{"compound": "Y3ScIn12", "space_group": "P4/mmm", "method": "r²SCAN", "spectral width of the hyperbolic regime [eV]": 0.00, "average interband contribution to Im(ε) in the 800–2500 nm range": 35}
{"compound": "Ca3RhZn", "space_group": "Pmmn", "method": "r²SCAN", "spectral width of the hyperbolic regime [eV]": 0.00, "average interband contribution to Im(ε) in the 800–2500 nm range": 27}
{"compound": "Ba3AgIn2", "space_group": "Cmmm", "method": "r²SCAN", "spectral width of the hyperbolic regime [eV]": 0.00, "average interband contribution to Im(ε) in the 800–2500 nm range": 28}
{"compound": "Sr3Mg4Pd4", "space_group": "Immm", "method": "r²SCAN", "spectral width of the hyperbolic regime [eV]": 0.00, "average interband contribution to Im(ε) in the 800–2500 nm range": 35}
{"compound": "Zr6IrN4", "space_group": "Cmcm", "method": "r²SCAN", "spectral width of the hyperbolic regime [eV]": 0.00, "average interband contribution to Im(ε) in the 800–2500 nm range": 40}
{"compound": "LaSi10", "space_group": "P63/mmc", "method": "r²SCAN", "spectral width of the hyperbolic regime [eV]": 0.00, "average interband contribution to Im(ε) in the 800–2500 nm range": 53}
{"compound": "Ag2Ga3", "space_group": "P-3m1", "method": "r²SCAN", "spectral width of the hyperbolic regime [eV]": 0.00, "average interband contribution to Im(ε) in the 800–2500 nm range": 44}
{"compound": "Y8AsP4S3", "space_group": "R-3m", "method": "r²SCAN", "spectral width of the hyperbolic regime [eV]": 0.00, "average interband contribution to Im(ε) in the 800–2500 nm range": 0.87}
{"compound": "Sc2Ni2Zn3", "space_group": "C2/m", "method": "r²SCAN", "spectral width of the hyperbolic regime [eV]": 0.00, "average interband contribution to Im(ε) in the 800–2500 nm range": 42}
{"compound": "Pd2InBi", "space_group": "Pbcm", "method": "r²SCAN", "spectral width of the hyperbolic regime [eV]": 0.00, "average interband contribution to Im(ε) in the 800–2500 nm range": 55}
{"compound": "BaYTe2", "space_group": "R3m", "method": "r2SCAN+rVV10", "spectral width of the hyperbolic regime [eV]": 0.12, "average interband contribution to Im(ε) in the 800–2500 nm range": 8.6}
{"compound": "Y5BiSe4", "space_group": "C2/m", "method": "r2SCAN+rVV10", "spectral width of the hyperbolic regime [eV]": 0.00, "average interband contribution to Im(ε) in the 800–2500 nm range": 15}
{"compound": "Ca2Zn2Sn", "space_group": "Cmmm", "method": "r²SCAN", "spectral width of the hyperbolic regime [eV]": 0.00, "average interband contribution to Im(ε) in the 800–2500 nm range": 21}
{"compound": "CaMg9Au3", "space_group": "C2/m", "method": "r²SCAN", "spectral width of the hyperbolic regime [eV]": 0.00, "average interband contribution to Im(ε) in the 800–2500 nm range": 51}
{"compound": "InSn5", "space_group": "Cmmm", "method": "r²SCAN", "spectral width of the hyperbolic regime [eV]": 0.00, "average interband contribution to Im(ε) in the 800–2500 nm range": 47}
{"compound": "La8Te4SeS3", "space_group": "R-3m", "method": "r2SCAN+rVV10", "spectral width of the hyperbolic regime [eV]": 0.16, "average interband contribution to Im(ε) in the 800–2500 nm range": 29}
{"compound": "Ni2CuZn", "space_group": "Cm", "method": "r²SCAN", "spectral width of the hyperbolic regime [eV]": 0.00, "average interband contribution to Im(ε) in the 800–2500 nm range": 35}
{"compound": "NiPd6Pt", "space_group": "P4/mmm", "method": "r²SCAN", "spectral width of the hyperbolic regime [eV]": 0.00, "average interband contribution to Im(ε) in the 800–2500 nm range": 52}
{"compound": "Sc2Ni3Al5", "space_group": "Cmc21", "method": "r²SCAN", "spectral width of the hyperbolic regime [eV]": 0.00, "average interband contribution to Im(ε) in the 800–2500 nm range": 40}
{"compound": "Ca2AuIn8", "space_group": "P4/mmm", "method": "r²SCAN", "spectral width of the hyperbolic regime [eV]": 0.00, "average interband contribution to Im(ε) in the 800–2500 nm range": 63}
{"compound": "LaNi4Ge2", "space_group": "I4/mcm", "method": "r²SCAN", "spectral width of the hyperbolic regime [eV]": 0.00, "average interband contribution to Im(ε) in the 800–2500 nm range": 31}
{"compound": "BaPd4SnP2", "space_group": "P4/mmm", "method": "r²SCAN", "spectral width of the hyperbolic regime [eV]": 0.00, "average interband contribution to Im(ε) in the 800–2500 nm range": 24}
{"compound": "DyZnAl", "space_group": "P63/mmc", "method": "r²SCAN", "spectral width of the hyperbolic regime [eV]": 0.00, "average interband contribution to Im(ε) in the 800–2500 nm range": 20}
{"compound": "Ca3PdGa3Sn2", "space_group": "P-62m", "method": "r²SCAN", "spectral width of the hyperbolic regime [eV]": 0.00, "average interband contribution to Im(ε) in the 800–2500 nm range": 29}